| compound | symmetry | case | functional | remark | result |
|---|---|---|---|---|---|
| Ag₃Al₂GaO₆ | No. 12 | - | MACE-MPA-0 (machine-learned potential) | - | mean atomic volume 11.8 Å³ per atom |
| CuSiP2 | I-42d | on the lattice of CuGeP2 | r²SCAN | without LO-TO splitting | top zone-centre optical mode 438 cm^-1 |
| NiCuTe | No. 216 | - | WC | - | calculated bandgap 0.00 eV |
| GaPSe₄ | No. 112 | under 1 GPa pressure | rVV10 | without LO-TO splitting | top zone-centre optical mode 410 cm^-1 |
| Hg₄TeSe₃ | No. 6 | - | rVV10 | - | mean atomic volume 30.3 Å³ per atom |
| LaAuGa2 | R-3m | -1.5% biaxial strain in the (0001) plane | r²SCAN+SOC | - | DOS within ~0.2 eV of EF 0.446 states/eV per atom; average Fermi velocity 5.927 10⁵ m/s; E_strain 5.261 meV atom⁻¹; direction-averaged in-plane stress σip (positive for tension) -2.734 GPa |
| Ag₃TaSe₄ | No. 215 | - | r²SCAN | - | lowest optical phonon frequency at Γ (imaginary shown as negative) 35.71 cm^-1; orientation-averaged phonon thermal conductivity at 300 K 1.922 W/m·K; orientation-averaged phonon thermal conductivity at 300 K for isotopically pure material 1.929 W/m·K |
| CrMo₂Pt₆Zn₃ | No. 65 | - | vdW-DF | not the ground state; doubtful: it includes the strain energy of another functional's geometry | formation enthalpy -0.40 eV/atom |